At the DFT-r2SCAN level, CoRh2Se2O2 [Imma] shows a volume of 14 Å³ per atom.